Crystal & Case & Method & Remark & Stable charge state q at E$_F$ = E$_V$ (GaN) [e] & Favored charge state under n-type-limit conditions, E$_F$ = E$_C$ of GaN [e] \\
\hline
near-interface Si dangling bond (3 × N back bonds) with SH added, Si$_3$N$_4$ on polar GaN faces & 1.0 Å inside the a-Si$_3$N$_4$ layer, measured from interface 2 with the N-face (000-1) of GaN & HISS & one site in one model; shallow levels aren't counted; a lower structure may be missing; the passivant also bonds to other atoms; the passivant doesn't stay bonded at the defect; the defect moves or rebonds away from this site; a nearby site is lower; a lower state of another sort isn't counted & 4 & 0.00 \\
V_O carrying 2 extra H atoms near the Al$_2$SiO$_5$/GaN(0001) heterointerface & 0.8 Å inside the a-Al$_2$SiO$_5$ layer, measured from interface 1 with the Ga-face (0001) of GaN & HSE06 & one site in one model; shallow levels aren't counted; the passivant doesn't stay bonded at the defect; its depth differs with its charge & 4 & 2 \\
H interstitial near where pseudomorphic Al$_{0.5}$Ga$_{0.5}$N meets the (0001) face of GaN & 6.3 Å inside the Al$_{0.5}$Ga$_{0.5}$N layer from interface 1, the (0001) Ga-polar face of GaN meeting Al$_{0.5}$Ga$_{0.5}$N, binds 1 Ga + 1 N when charged +1 and 1 Al + 2 Ga when charged -1 & r2SCAN & one site in one model; shallow levels aren't counted; its depth differs with its charge & 1 & -1 \\
near-interface O_i at the GaN(0001)/Al$_2$O$_3$ interface & 0.1 Å into the amorphous Al2O3 from interface 2, the N face, (000-1), of GaN against Al2O3, bonded to 3 Al at charge 0, bonded to 3 Al at charge -2 & TASK & one site in one model; shallow levels aren't counted; includes a wider rearrangement of the stack; the defect moves or rebonds away from this site; its depth differs with its charge & 0.00 & -2 \\
F_N substitutional defect near the SiO$_2$/GaN interface, polar-face model & interface 1 (SiO$_2$ on Ga-polar GaN(0001)), 3.2 Å into the GaN & TASK & one site in one model; shallow levels aren't counted & 2 & 0.00 \\
near-interface O_i at the GaN(0001)/HfO$_2$ interface & d = 4.4 Å into a-HfO$_2$ from interface 2 (GaN N face (000-1) / HfO$_2$), 3×Hf + 1×O in the 0 state, 4×Hf in the -2 state & HISS & one site in one model; shallow levels aren't counted; includes a wider rearrangement of the stack & 0.00 & -2 \\